Crystal  Symmetry  Theory  Valence-band separation E$_{v1}$ − E$_{v2}$ [eV]
orthorhombic V$_2$Te$_2$O$_9$  Fdd2  r²SCAN  0.02
monoclinic YCuSe$_2$  P2$_1$/c  r²SCAN  0.00
monoclinic Rb$_2$VS$_3$  C2/m  r2SCAN+rVV10  1.27
Fr3CoH6  Fm-3m  r²SCAN  0.00
triclinic AgPH$_2$Se$_4$  P1  r²SCAN  0.11
triclinic Cs$_3$B$_3$Se$_{10}$  P$\bar{1}$  r2SCAN+rVV10  0.08
triclinic Sr$_2$HIO$_6$  P1  r²SCAN  0.13
orthorhombic RaPb$_2$S$_3$  Immm  r2SCAN+rVV10  0.64
cubic potassium bismuthate  Pn$\bar{3}$  r²SCAN  0.00
trigonal Rb$_3$I$_2$Br  P$\bar{3}$m1  r2SCAN+rVV10  0.00
orthorhombic CsTlAg$_2$Br$_4$  I222  r2SCAN+rVV10  0.49
monoclinic Rb$_3$Sm$_2$YTe$_6$  C2/m  r2SCAN+rVV10  0.00
KAgMgS2  P2/c  r2SCAN+rVV10  0.55
trigonal LiInAl$_2$Cl$_8$  P$\bar{3}$m1  r2SCAN+rVV10  1.05
RbDy2CuS4  Cmcm  r²SCAN  0.04
cubic Bi$_5$CuS$_8$  F$\bar{4}$3m  r2SCAN+rVV10  0.15
monoclinic Rb$_2$PbZrSe$_4$  P2/m  r2SCAN+rVV10  0.64
Ca2CeThAs4  P2/m  r2SCAN+rVV10  0.00
triclinic C$_{18}$H$_{22}$N$_2$O$_{10}$  P$\bar{1}$  r2SCAN+rVV10  0.15
RbNaB2Br8  R-3  r2SCAN+rVV10  0.00
rhombohedral KLuSe$_2$  R$\bar{3}$m  r2SCAN+rVV10  0.00
monoclinic InAl$_2$As$_3$  Cc  r2SCAN+rVV10  0.00
rhombohedral ZrSnCl$_6$  R$\bar{3}$  r2SCAN+rVV10  1.09
tetragonal Ba$_2$Sr$_2$Bi$_2$O  I4/mmm  r2SCAN+rVV10  0.00